Computed values

Ba$_2$P [#64] / r2SCAN / density of electronic states g(E) within roughly 0.4 eV on either side of the Fermi level: 0.521 states/eV per atom
Ti$_{10}$VSb$_5$ [#5] / r2SCAN / density of electronic states g(E) within roughly 0.4 eV on either side of the Fermi level: 0.897 states/eV per atom
Pd2Ni2AsP [P4mm] / r2SCAN / density of electronic states g(E) within roughly 0.4 eV on either side of the Fermi level: 0.622 states/eV per atom / elastic stiffness coefficient c$_{11}$: 175.9 GPa / elastic stiffness coefficient c$_{12}$: 139.2 GPa / elastic stiffness coefficient c$_{13}$: 150.0 GPa / elastic stiffness coefficient c$_{33}$: 241.6 GPa / elastic stiffness coefficient c$_{44}$: 9.10 GPa
TiTa$_3$Co$_8$ [#115], Ta-site Sn (next to 12 Co and 4 Ta), 1 in 6 / optB88-vdW / density of electronic states g(E) within roughly 0.4 eV on either side of the Fermi level: 1.490 states/eV per atom / spin polarization near the Fermi level: -16.37 % / total magnetization of the cell: 6.192 μB / highest spin magnetic moment among all atomic sites: 0.429 μB